At the r²SCAN level, ordered ScAl₀.₇₅In₀.₂₅O₃ [P-1] (remark: doubtful: the cell and its end members may not have kept one structure) shows an energy relative to the composition-weighted average of ScAlO₃ and ScInO₃ in their Pnma forms of 30.17 meV/atom.